r²SCAN+rVV10 predicts that monoclinic Cs₂O₂Cl (C2/m) has a calculated Eg (direct) of 0.94 eV.
DFT-r2SCAN predicts that orthorhombic SnNa₁₅Ge₈P (Cmcm) has a calculated Eg (direct) of 0.22 eV and a calculated band gap with SOC of 0.21 eV.
r²SCAN+rVV10 predicts that orthorhombic MgBa₂As₂ (Ibam) has a calculated Eg (direct) of 0.92 eV.
DFT-r2SCAN predicts that Na2Ag2NpS4 (C2/m) has a calculated Eg (direct) of 1.21 eV and a calculated band gap with SOC of 0.99 eV.
DFT-HSE06 gives orthorhombic PtCs₂Br₃Cl (Amm2) a calculated Eg (direct) of 3.13 eV, a calculated band gap with SOC of 2.86 eV and a calculated smallest same-k valence-to-conduction gap with SOC of 2.86 eV.
DFT-HSE06 gives monoclinic NpCdK₂S₄ (P2/m) a calculated Eg (direct) of 2.43 eV.
DFT-HSE06 gives orthorhombic TbB₃O₆ (terbium metaborate) (Pbcn) (remark: 4f levels left out) a calculated Eg (direct) of 7.28 eV.
DFT-HSE06 predicts that Rb3Sr2UTe6 (C2/m) has a calculated Eg (direct) of 1.55 eV.